Q: What does vdW-DF-cx give for RhAuCu4 (F-43m)?
A: The calculated band gap is 0.0 eV.

Task: estimate the DFT-LDA result for chalcopyrite magnesium germanium arsenide.
Answer: formation energy -0.2 eV/atom

Q: What does SG4 give for intermetallic LaY3Ag2 (P4/mmm)?
A: The formation energy is -0.2 eV/atom.

Q: What does r²SCAN+D3(BJ) give for CsRb3HFBr2 (Pm) (remark: doubtful: it includes the strain energy of another functional's geometry)?
A: The energy of mixing from Rb4HFBr2 and Cs4HFBr2 in the P2/m structure is 2.550 meV/atom.

Q: What does DFT (PBEsol) give for MgLuAlO4 (magnesium lutetium aluminum oxide) (Imma) (+2% strain applied along the [010] axis)?
A: The lowest optical phonon at the zone centre (negative if imaginary) is 69.41 cm⁻¹, the mean electronic relative permittivity is 3.639 and the long-wavelength refractive index (mean over directions) is 1.908.

Q: What does DFT-LDA give for WNbS2Se2 (R3m)?
A: The formation energy is -1.0 eV/atom.

Task: estimate the DFT-LDA result for intermetallic TaVCu6Zn4 (I4/mmm).
Answer: density of states within about 0.4 eV of the Fermi level 0.500 states/eV per atom

Task: estimate the hybrid DFT (HSE06) result for intermetallic CaMg2Ag3 (P4/mmm).
Answer: volume 21 Å³/atom

Task: estimate the DFT (PBEsol) result for intermetallic Cu3In (Pm-3m).
Answer: phonon-limited resistivity at 300 K 5 μΩ cm

Q: What does hybrid DFT (HSE06) give for AlGa3P2AsSb (Pmm2)?
A: The volume is 23 Å³/atom.

Task: estimate the DFT (r2SCAN) result for CaNiCuSi (calcium nickel copper silicide) (P-6m2).
Answer: volume 17 Å³/atom

Q: What does r²SCAN+D3(BJ) give for VZrPtS6 (P3m1) (remark: without LO-TO splitting)?
A: The highest zone-center phonon frequency is 374 cm-1.

Task: estimate the PET-OMAD-S (machine-learned potential) result for HfTiN2O (I4mm) ((110)-plane biaxial strain: +0.8%).
Answer: energy relative to the unstrained cell 2.158 meV/atom and mean in-plane stress, positive in tension 2.764 GPa

Task: estimate the DFT (r2SCAN) result for CdZn3O4 (P3m1).
Answer: volume 13 Å³/atom

Task: estimate the MACE-MPA-0+D3(BJ) (machine-learned potential) result for Lu2SSeH2 (P-3m1).
Answer: shear modulus (Hill average) 76.25 GPa, Young's modulus (Hill average) 182.1 GPa, elastic constant C11 209.4 GPa, elastic constant C12 57.31 GPa, elastic constant C13 45.56 GPa and elastic constant C33 180.2 GPa

Task: estimate the BEEF-vdW result for AgBr3 (silver bromide) (R-3m) (remark: without LO-TO splitting).
Answer: highest zone-center phonon frequency 161 cm-1

Task: estimate the hybrid DFT (HSE06) result for BaRhCoAs2 (barium rhodium cobalt arsenide) (I-4m2).
Answer: formation energy -0.7 eV/atom

Q: What does DFT (r2SCAN) give for Sc4In3GaO12 (scandium indium gallium oxide) (P-1)?
A: The density is 5.697 g/cm³, the mean distance to the nearest neighbour is 2.028 Å, the lattice constant a is 5.180 Å, the lattice constant b is 5.478 Å, the lattice constant c is 8.076 Å and the mean distance from the In site to its 6 nearest neighbours is 2.159 Å.

Task: estimate the DFT (PBEsol) result for Li2CdSiSeSTe2 (Cm) (remark: doubtful).
Answer: mean electron effective mass 0.26 m_e

Task: estimate the hybrid DFT (HSE06) result for InGa2AlSb4 (P-42m) (+1% biaxial strain in the (001) plane).
Answer: lattice constant a 6.306 Å, lattice constant c 6.200 Å, density 5.173 g/cm³, mean distance to the nearest neighbour 2.702 Å, shortest distance from Ga to its first shell of neighbours 2.687 Å and longest distance from Ga to its first shell of neighbours 2.687 Å

Task: estimate the GFN1-xTB (tight binding) result for Ge3Si5 (P-4m2) ((110)-plane biaxial strain: +3.6%).
Answer: energy relative to the unstrained cell 20.36 meV/atom and mean in-plane stress, positive in tension 3.760 GPa

Task: estimate the DFT (PBEsol) result for Cs2NaIrCl6 (Fm-3m).
Answer: static dielectric constant 7

Q: What does PET-OMat-S (machine-learned potential) give for Ti2PdRhZn2In2 (P-4m2)?
A: The volume is 17 Å³/atom.

Task: estimate the DFT (PBEsol) result for Bi2In2S5O (P1) ((010)-plane biaxial strain: -2.25%).
Answer: lowest optical phonon at the zone centre (negative if imaginary) 41.89 cm⁻¹, mean electronic relative permittivity 10.62 and long-wavelength refractive index (mean over directions) 3.258

Q: What does hybrid DFT (HSE06) give for iron monoboride (Cmcm) ((001) plane strained biaxially by +2.4%, remaining dimensions unchanged)?
A: The calculated band gap is 0.0 eV.
Measurements on unstrained FeB (Pnma) find a band gap of 0 eV (a metal, no gap).

Q: What does DFT (r2SCAN) give for Zn5S3SeTe (R3m) ((10-10)-plane biaxial strain: -1.5%)?
A: The lattice constant a is 3.976 Å, the lattice constant c is 47.74 Å, the density is 4.866 g/cm³, the mean distance to the nearest neighbour is 2.363 Å, the shortest distance from Se to its first shell of neighbours is 2.423 Å and the longest distance from Se to its first shell of neighbours is 2.435 Å.

Task: estimate the rVV10 result for MoSnS2Se2 (Pm).
Answer: density of states within about 0.2 eV of the Fermi level 0.334 states/eV per atom, shear modulus (Hill average) 20.10 GPa, Young's modulus (Hill average) 50.58 GPa and Poisson's ratio (Hill average) 0.258

Task: estimate the DFT (r2SCAN) result for intermetallic SrCa2Ga4 (Immm) ((001)-plane biaxial strain: +3.6%).
Answer: volume 27 Å³/atom

Q: What does DFT (r2SCAN) give for cubic nickel diphosphide (Pa-3)?
A: The lattice constant a is 5.435 Å, the density is 4.991 g/cm³, the mean distance to the nearest neighbour is 2.206 Å and the shortest distance from Ni to another atom is 2.271 Å.
When it is measured, a = 5.471 Å (pyrite, single crystal) and the density is 4.86 g/cm³ (pyrite, 298 K).

Task: estimate the TPSSh result for SbTeS (C2/m).
Answer: calculated smallest direct gap 1.133 eV

Task: estimate the HSEsol result for ReNbB2 (rhenium niobium boride) (Amm2).
Answer: volume 10 Å³/atom

Task: estimate the PET-OMat-S (machine-learned potential) result for intermetallic TiMn2 (I4/mmm).
Answer: lowest optical phonon at the zone centre (negative if imaginary) 221.0 cm⁻¹